DFT results

Compound & Space group & System & Method & Remark & Specific surface energy [J m⁻²] & expt. \\
\hline
Au$_{5}$In$_{2}$ & C2/c, #15 & (100) slab, film 13.1 angstroms in thickness & DFT-HSE06 & doubtful: it includes the strain energy of another functional's geometry & 0.82 & - \\
InP & - & (110) slab, film 6.2 angstroms in thickness & HSE12s & doubtful: it includes the strain energy of another functional's geometry & 0.75 & surface energy = 0.86 J/m² ((110) face, fracture surface energy) \\
LiCaGaF$_{6}$ & P312, #149 & (11-20) slab, film 7.6 angstroms in thickness & DFT-HSE06 & - & 0.64 & - \\
SrZn$_{2}$Al$_{5}$ & Immm, #71 & (010) slab, film 14.6 angstroms in thickness & DFT-HSE06 & doubtful: it includes the strain energy of another functional's geometry & 0.88 & - \\
SrCaInN & Cmcm & (110) surface, 10.6 Å film & DFT-HSE06 & doubtful: it includes the strain energy of another functional's geometry & 0.88 & - \\
YZrBi & I4/mmm, #139 & (100) slab, film 4.3 angstroms in thickness & SevenNet-0 (machine-learned potential) & - & 0.88 & - \\
RhAuCuZn & F-43m, #216 & (110) slab, film 4.3 angstroms in thickness & PET-OMAD-S (machine-learned potential) & - & 1.45 & - \\
BaMg$_{2}$AuAg & I4mm, #107 & (100) slab, film 4.5 angstroms in thickness & DFT (LDA) & doubtful: it includes the strain energy of another functional's geometry & 0.95 & - \\
FeVO$_{4}$-IV & - & (001) slab, film 4.8 angstroms in thickness & PBEsol+U & not the ground state; doubtful: it includes the strain energy of another functional's geometry & 0.97 & - \\
Zr5Rh4Cu & P4/mmm & (110) surface, 9.3 Å film & AM05 & doubtful: it includes the strain energy of another functional's geometry & 1.79 & - \\
CsYbI$_{3}$ & Pnma, #62 & (001) slab, film 8.3 angstroms in thickness & PET-OMat-S+D3(BJ) (machine-learned potential) & - & 0.31 & - \\
CoNi4 & I4/m & (001) surface, 3.5 Å film & r2SCAN+rVV10 & - & 2.79 & - \\
NaBi$_{3}$O$_{4}$Br$_{2}$ & Amm2, #38 & (110) slab, film 3.9 angstroms in thickness & DFT-PBEsol & - & 0.45 & - \\
Rb2HgO2 & I4/mmm & (110) surface, 11.6 Å film & MACE-MPA-0 (machine-learned potential) & - & 0.18 & - \\
ordered CuIn$_{0.5}$Al$_{0.5}$Te$_{2}$ & I-42m, #121 & (100) slab, film 9.1 angstroms in thickness & r2SCAN+SOC & doubtful: it includes the strain energy of another functional's geometry & 0.57 & - \\
HfSeTe & F-43m, #216 & (100) slab, film 9.7 angstroms in thickness & DFT-r2SCAN & doubtful: the cell's symmetry or starting geometry may have kept it from a lower structure & 0.72 & - \\
Ti$_{2}$Co$_{2}$In & P4/mbm, #127 & (101) slab, film 10.7 angstroms in thickness & DFT-r2SCAN & - & 1.96 & - \\
Pt2AuZn6 & C2/m & (100) surface, 8.1 Å film & r2SCAN+SOC & doubtful: it includes the strain energy of another functional's geometry & 1.47 & - \\
NbCrSi & P-62m, #189 & (10-10) slab, film 5.7 angstroms in thickness & HSEsol & doubtful: it includes the strain energy of another functional's geometry & 2.53 & - \\
Ba2HfS2Se2 & I4/mmm & (100) surface, 4.9 Å film & DFT-r2SCAN & - & 0.46 & - \\
Mg3PdCu & Cmcm & (100) surface, 6.7 Å film & rev-vdW-DF2 & doubtful: it includes the strain energy of another functional's geometry & 1.05 & - \\
Y$_{3}$Pt$_{2}$PdIn$_{2}$Sn & Amm2, #38 & (010) slab, film 13.3 angstroms in thickness & DFT-PBEsol & - & 1.61 & - \\
ordered Mg$_{0.2}$Cd$_{0.8}$Se$_{0.2}$Te$_{0.8}$ & Cm, #8 & (010) slab, film 6.8 angstroms in thickness & DFT (LDA) & doubtful: it includes the strain energy of another functional's geometry & 0.45 & - \\
CsAuH3 & I4/mmm & (100) surface, 9.3 Å film & DFT-PBEsol & - & 0.16 & - \\
Ti$_{3}$Sn & I4/mmm, #139 & (100) slab, film 6.0 angstroms in thickness & r2SCAN+D3(BJ) & - & 2.09 & - \\
MgGa & P-6m2, #187 & (11-20) slab, film 9.5 angstroms in thickness & DFT-HSE06 & doubtful: it includes the strain energy of another functional's geometry & 0.70 & - \\
MgPtSn & P-62m, #189 & (10-10) slab, film 10.7 angstroms in thickness & MS-PBEl & doubtful: it includes the strain energy of another functional's geometry & 1.23 & - \\
NaYSSe & R3m, #160 & (11-20) slab, film 8.0 angstroms in thickness & DFT-HSE06 & - & 0.76 & - \\
Ga$_{3}$P$_{2}$As & C2/m, #12 & (100) slab, film 11.8 angstroms in thickness & MACE-MPA-0 (machine-learned potential) & - & 0.52 & - \\
IrPt$_{8}$ & I4/mmm, #139 & (001) slab, film 3.9 angstroms in thickness & DFT (LDA) & doubtful: it includes the strain energy of another functional's geometry & 2.80 & - \\
KMnTe2 & I-4m2 & (100) surface, 8.5 Å film & DFT-PBEsol & - & 0.27 & - \\
ordered CdS$_{0.4}$Te$_{0.6}$ & Imm2, #44 & (100) slab, film 8.8 angstroms in thickness & PET-OMat-S+D3(BJ) (machine-learned potential) & - & 0.39 & - \\